First-principles data

According to GGA-PBEsol, Mn on Si's site in 3C-SiC (F-43m) (charge +1, 2 unpaired electrons) (remark: from a small supercell, whose images affect the defect strongly) has a distance from Mn to C (the 4 nearest C) of 1.89 Å and a stretching force constant between Mn and C (the 4 nearest C) of 10.3 eV/Å².
According to GGA-PBEsol, manganese in an interstitial position (Mnᵢ) in carbon (Fd3̄m) (charge state +1) (remark: from a small supercell, whose images affect the defect strongly) has a distance from Mn to C (the nearest C) of 1.74 Å, a distance from Mn to C (the 2nd to 4th nearest C) of 1.76 Å, a distance from Mn to C (the 5th to 7th nearest C) of 1.90 Å and a distance from Mn to C (the 8th to 10th nearest C) of 1.96 Å.